DFT results

cubic AlMo3 (space group Pm-3n, cubic), Cr3Si-type crystal, [110] shear loading on (001), cell otherwise free to relax / DFT-r2SCAN / distance between the Mo-Al neighbours that the load stretches most (at 0% shear strain) 2.765 Å / distance between the Mo-Al neighbours that the load stretches most (at 1.4% shear strain) 2.775 Å / distance between the Mo-Al neighbours that the load stretches most (at 3.5% shear strain) 2.790 Å / distance between the Mo-Al neighbours that the load stretches most (at 7% shear strain) 2.819 Å / distance between the Mo-Al neighbours that the load stretches most (at 10.5% shear strain) 2.853 Å / distance between the Mo-Al neighbours that the load stretches most (at 14% shear strain) 2.891 Å